DFT results

* monoclinic Mo1 Te4 W1 (Pm): HSE calculated minimum direct band gap 1.38 eV, calculated band gap with SOC 1.00 eV
* monoclinic Al38 N39 V1 (Cm): r²SCAN density 3.30 g/cc, E_compound − E_competing phases 22 meV per atom, atomization energy per atom 5.81 eV per atom